| Compound | Space group | System | Method | Remark | Result |
|---|---|---|---|---|---|
| amorphous InGaZnO4 of low density (5.53 g/cm³) | - | Zn atom (bonded to 4 O; 3.47 Å from the defect) at an O vacancy with one H 4.3 Å away (charge +1; as H on metal; the missing O was bonded to 3 Ga and 1 Zn; the metals nearest to the vacant site are Ga at 2.1 Å, Zn at 2.2 Å, Ga at 2.4 Å, Ga at 2.5 Å and Ga at 3.1 Å) | HSE06 on r2SCAN geometries | such values missed their lab check; a learned potential made the glass; the structure isn't a minimum in HSE06; the sign means little, as η is near 1 | C_Q (e²qQ/h) of ⁶⁷Zn -19.4 MHz |
| amorphous SiO$_2$ surface with 1.4 free OH/nm² | - | etch step (*O)SiF3 + HF(g) + NH3(g) → *OH + NH3(g) + SiF4(g) (HF breaking the last Si-O back bond, with NH3 as the proton's relay; once the site has reacted with 2 HF), at the Si that starts bonded to F at 1.56, F at 1.57, F at 1.58 and O at 1.59 Å, whose 1.59 Å bond breaks, 1.45 nm² cell | HSE06-D3(BJ)//r2SCAN+rVV10 | r2SCAN+rVV10 missed its lab check on barriers; a barrierless path may exist; a higher saddle may lie on the way; one patch of a glass that a learned potential made; one site of one small amorphous model; the product is barely a minimum; the saddle covers only a later part of the step; the saddle covers only part of the step; the surface is metastable, as it has a lower form | energy barrier for the back reaction from the adsorbed product complex 0.02 eV |
| HCOOH* → COOH* + H* on Ir(111) already carrying 7.8 × 10¹⁴ CO/cm² | - | 1.03 nm² cell | harmonic transition-state theory on optB88-vdW//rev-vdW-DF2 | the same calculation in rev-vdW-DF2 missed its lab check on clean surfaces' barriers; the layer rearranges into a higher form than its reference, and a lower one may exist; the saddle is mainly another motion than the bond's breaking | log10 of the forward rate coefficient in s⁻¹ at 200 °C 4.5; log10 of the forward rate coefficient in s⁻¹ at 300 °C 5.8; log10 of the forward rate coefficient in s⁻¹ at 400 °C 6.8; log10 of the reverse rate constant in s⁻¹ at 300 °C, per site at unit coverages 3.9 |
| amorphous InGaZnO_x (In/Ga/Zn molar ratio 1/1/2) | - | O atom (bonded to 1 Ga and 2 Zn; to 1 In, 1 Ga and 2 Zn without the defect; 2.88 Å from the defect) at an O vacancy with one H 4.3 Å away (charge -1; as H on metal; the missing O was bonded to 2 In and 2 Zn; the metals nearest to the vacant site are In at 1.7 Å, Zn at 1.9 Å, Zn at 2.0 Å, Zn at 2.6 Å and Zn at 3.3 Å) | r²SCAN | such values missed their lab check; a learned potential made the glass; it may ionize in a larger cell; metals trap two of the electrons, and in HSE06 such forms are almost never as stable as charge +1; includes a lasting rearrangement of the glass | ¹⁷O quadrupolar coupling constant C_Q -3.75 MHz; asymmetry parameter η of the electric field gradient tensor 0.61 |
| 8-formula-unit BaTiO$_3$ perovskite supercell with 1 Bi substituted for Ba and 1 Sc for Ti | - | one quasi-random cell, stress-free, space group R3m, pseudocubic axes a ≤ b ≤ c, single domain at 0 K and fixed strain | LDA | the same calculation in r2SCAN+rVV10 missed its lab check; the cell is polar, so this may be a frozen ferroelectric's response | lowest principal value of the static dielectric constant κ 31.6; second-largest principal static dielectric constant 81.2; largest eigenvalue of the static dielectric tensor 81.2 |
| zinc-blende AlAs | F-43m | C on As's site next to a vacancy of As, charge 0, Cs symmetry, local vibrational mode: the highest of 11 found about its light atoms, mainly a stretch of Al-C | r²SCAN | the defect has a further local mode, which wasn't calculated | Δω$_{harm}$ (¹²C→¹³C at defect C) -21.4 cm-1 |
| Cl elimination from adsorbed SiHCl$_3$ to adsorbed SiHCl$_2$ on Si-terminated CoSi$_2$(111) carrying 3.4 EtCp/nm² | - | 1.49 nm² cell | RPBE//rev-vdW-DF2 | the layer rearranges into a lower form than its reference; the layer has a lower arrangement that the search missed; the barrier may be too high, as the path starts above the reactants' lowest state; the barrier may be too low, as DFT didn't follow the whole path | activation barrier for the back reaction starting from separately adsorbed products 0.84 eV |
| bare monoclinic HfO2(001) | - | surface O atom (bonded to Hf, and to N of the adsorbate; 0.4 Å above the adsorbate-free surface's top heavy atom; one of 2 alike) beside reacted NF3 (split into N (on O) and 3 × F (on Hf)), coverage 0.95 per nm² | r2SCAN ΔSCF on r2SCAN+rVV10 geometries | its lab check passed, but had no case like this; the surface is metastable, as it has a lower form; other products may be lower | O 1s BE shift from the substrate line (initial-state part only) 1.83 eV |
| AlIr | Pm$\bar{3}$m | vacancy-mediated migration of K, on Ir's site, paired with a vacancy of Ir | r²SCAN | not checked against measurements; the ideal crystal is unstable in this method; an upper bound; activation energies built on it missed their lab check | 3D migration barrier 4.74 eV; highest transition-state energy among the impurity hops, referenced to the ground-state impurity–vacancy complex 0.85 eV |
| reaction Rh(cod)(Cp)* + O* → Rh(cyclo[CCH2CH2CHCHCH2CH2CH])(Cp)* + OH* on Rh(211) precovered with 7.9 O per nm² | - | 1.78 nm² cell, cod: 1,5-cyclooctadiene | RPBE//rev-vdW-DF2 | the surface itself rearranges; the layer rearranges into a higher form than its reference, and a lower one may exist; an adsorbate's ring lies on the surface, and has nearly left its metal; the barrier may be too high, as the path starts above the reactants' lowest state | energy barrier measured from the isolated adsorbed reactants 0.98 eV |
| acetylacetone (enol) adsorbed on AlN(0001), with three F for every four top Al atoms | - | coverage 1.00 per nm², intact | r2SCAN+rVV10 | the slab has an unscreened polarization field; a bond of the surface opens | minimum O-Al distance between adsorbate O and surface Al 1.77 Å; d$_{min}$(H···F) for O-H···F hydrogen bonds donated by the adsorbate 1.46 Å; largest change in C–O bond distance upon adsorption 0.056 Å; maximum adsorption-induced C–C bond length change -0.030 Å |
| diamond (C) | - | B–Be complex ($\mathrm{B_{C}}$–$\mathrm{Be_{C}}$), charge 0, spin 1/2, about Cs symmetry, nucleus: B with 3 C at 1.53 to 1.54 Å and 1 Be at 2.03 Å, part of the defect, 2.82 Å from the atom with the most spin | HSE06 | probably depends on the cell's size; in a test radical the isotropic part was over 25% off the all-electron value | smallest-magnitude principal value of the ¹¹B hyperfine tensor -0.22 MHz; middle ¹¹B hyperfine tensor eigenvalue (ordered by magnitude) -4.12 MHz; ¹¹B principal hyperfine component A$_{zz}$ (largest in magnitude) -4.83 MHz; core-polarization contribution to the ¹¹B isotropic hyperfine coupling constant -0.63 MHz |
| ScF$_3$(100) (5-fold-coordinated site) | - | ligand transfer F* + SOCl2 → Cl* + SOFCl, which hands Cl to a top Sc atom (originally bonded to 5 F), 1.62 nm² cell | transition-state theory on ωB97M-V//r2SCAN+rVV10 | r2SCAN+rVV10 missed its lab check on barriers; a lower path may exist; the products lie above the transition state | log10(rate/s⁻¹) per free site, from the gas at 1 Torr and 250 °C 2.2; log10(rate/s⁻¹) per free site, from the gas at 1 Torr and 350 °C 1.9; log10 of the unimolecular rate constant in s⁻¹ at 150 °C, adsorbed state to transition state 0.1; log10 of the unimolecular rate constant in s⁻¹ at 250 °C, adsorbed state to transition state 2.4; log10 of the unimolecular rate constant in s⁻¹ at 350 °C, adsorbed state to transition state 4.0 |
| product complex of the gas-phase ligand exchange BHBr2 + BH3 → BH2Br + BH2Br | - | singlet | PBE0-D3(BJ)//ωB97X-D3(BJ) | not checked against measurements | ΔH(298 K) relative to separated reactants -124.8 kJ/mol |
| Ta$_4$N$_5$ | I4/m | interstitial H ($\mathrm{H_{i}}$) diffusion, no tunneling, in the fastest direction, nearly isotropic, under 1 bar of H2, as if the solution stayed dilute and no compound formed | RPBE + harmonic transition-state theory on rescaled r2SCAN geometries and vibrations | not checked against measurements | base-10 logarithm of the permeability in atoms per meter per second at 100 °C -25.2; base-10 logarithm of the permeability in atoms per meter per second at 400 °C -5.2; base-10 logarithm of the permeability in atoms per meter per second at 800 °C 4.0 |
| Ge:Zn (Fd-3m, [Zn] = 6.8×10²⁰ cm⁻³, 1.56% of Ge sites) | - | periodic array of neutral dopants, at the undoped r2SCAN lattice, no spin-orbit coupling, conduction band edge taken at L | r²SCAN | the same calculation in HSE06 missed its lab check; the band edge that is followed isn't the host's outermost in this method | calculated doping-induced band gap change between the host-like band edges -0.110 eV |
| H* on Si-terminated NiSi$_2$(111) pre-covered with 7.8 H nm⁻² | - | 1.15 nm² cell | optB88-vdW//rev-vdW-DF2 | the same calculation in rev-vdW-DF2 missed its lab check on clean surfaces | formation energy E$_f$ with respect to gaseous H$_2$ 0.13 eV; adsorption energy difference from the bare surface (positive if weaker) 0.43 eV |
| Si$_2$Cl$_6$ adsorbed on the Si-terminated NbSi$_2$(10$\bar{1}$2) surface pre-covered by 7.8 Cl nm⁻² | - | 1.53 nm² cell | optB88-vdW//rev-vdW-DF2 | the same calculation in rev-vdW-DF2 missed its lab check on clean surfaces; the surface itself rearranges; the layer rearranges into a lower form than its reference | adsorption energy (negative values indicate binding) -0.63 eV; adsorption energy difference from the bare surface (positive if weaker) 0.04 eV |
| W_Ni substitution at the CSL Σ9 (221)[1$\bar{1}$0] symmetric tilt boundary in NiAl (CsCl structure) | - | one solute atom per 0.74 nm² | GGA-PBEsol | not checked against measurements; the cut leaves faces that lie above the crystal's plain ones | Rice-Wang change in work of separation per solute atom, solute left in its as-cleaved position (negative if embrittling) 0.82 eV |
| a free-standing (100) film of 6 cation layers cut from polar orthorhombic (Pca21) Hf0.5Zr0.5O2 | - | polar axis c, Hf and Zr in alternate planes, 1×2 cell, bare, doped with 2 Sc for Hf and 1 O vacancy per 51 Å² cell, dopants in the middle layers | r2SCAN on r2SCAN+rVV10 geometries | not checked against measurements; the doped film is only metastable; includes a rearrangement of a face | E$_{sol}$, Sc from bixbyite Sc$_2$O$_3$, monoclinic HfO$_2$ given off 0.585 eV per Sc |
| Ta in place of Hf at the 180° domain wall on (100) in polar orthorhombic (Pca21) HfO2 | - | with the tetragonal pattern reversed and the polar layers in register, charge +1, defect at (0, 0, 0) of the non-polar parent's cell, one defect per 51 Å² of wall, wall moving with oxygen crossing the cation plane | r2SCAN on r2SCAN+rVV10 geometries | not checked against measurements; a well on the path isn't counted; uncorrected for its images' field, which can attract the wall | activation energy for the domain wall to step through the defect (easier direction) 0.147 eV; energy barrier for the DW to step through the point defect, hard direction of motion 0.220 eV; overall migration barrier of the domain wall past the defect in the easier direction 0.166 eV; highest overall energy barrier for domain-wall motion past the defect in the harder direction 0.220 eV |
| sinoite (Si$_2$N$_2$O) | - | substitutional Sb impurity at the Si site ($\mathrm{Sb_{Si}}$), net spin 1 μB at charge 0 and 0 μB at charge -1 | HSE06 | such values missed their lab check | Franck–Condon relaxation energy in charge state 0 after a vertical transition from charge state -1 1.25 eV; Huang–Rhys factor on the q = 0 potential energy surface, starting from the q = -1 structure 39; 1D effective phonon energy ħΩ, charge 0, 0/-1 CCD 27 meV; Franck–Condon relaxation energy in charge state -1 after a vertical transition from charge state 0 1.36 eV; Huang–Rhys factor on the q = -1 potential energy surface, starting from the q = 0 structure 37; 1D effective phonon energy ħΩ, charge -1, 0/-1 CCD 32 meV |
| an As vacancy with added 2 F near the interface of Al2O3 on As-terminated GaAs(001) | - | 0.7 Å into the GaAs from interface 1, the upper As-terminated (001) face of GaAs against Al2O3 | HISS | one site in one model; includes a wider rearrangement of the stack; the defect moves or rebonds away from this site; not checked against measurements | passivation reaction energy relative to F$_2$ molecules, with the Fermi level at GaAs midgap (negative if exothermic) -10.97 eV; passivation reaction energy (negative if exothermic) from 2 HF, releasing H2 (Fermi level at mid-gap of GaAs) -4.89 eV |
| amorphous In-Ga oxide (In:Ga = 2:1) | - | O atom (neighbours Ga at 1.85 Å (which has 5 O), Ga at 2.05 Å (5 O), In at 2.18 Å (6 O), In at 2.29 Å (7 O)), defect-free, quenched sample 4 | LAK ΔSCF on r2SCAN geometries | not checked against measurements; a learned potential made the glass | O 1s binding energy relative to the average for oxygen in the defect-free film 0.35 eV |